Calculated properties

crystal & symmetry & functional & result & experiment \\
\hline
CsZrVF7 & Cmcm & r2SCAN+U & net magnetic moment 0.0 μB per atom & - \\
PtTiO4 & Imma & r2SCAN meta-GGA & density 6.61 g/cm³; energy above competing phases 188 meV/atom; cohesive energy 5.39 eV/atom & - \\
BeMnSiO4 & Cc & r2SCAN+U & volume 11 Å³ per atom & - \\
Li3IrTe6 & R-3m & r2SCAN+D4 & net magnetic moment 0.0 μB per atom & - \\
Ba4CaPtIn2 & Fmmm & r2SCAN meta-GGA & density 5.24 g/cm³; energy above competing phases 56 meV/atom; cohesive energy 3.12 eV/atom; states at Fermi level 0.59 per eV per atom & - \\
PtO2 & R-3m & r2SCAN meta-GGA & formation energy -0.6 eV per atom & PtO2 (phase not stated): formation enthalpy = -133.3 kJ/mol \\
trigonal Rb2GeF6 & - & HSE06 hybrid DFT & formation energy -2.9 eV per atom & - \\
DyCu4Pb & F-43m & r2SCAN meta-GGA & density 10.65 g/cm³; energy above competing phases 129 meV/atom; states at Fermi level 0.45 per eV per atom & - \\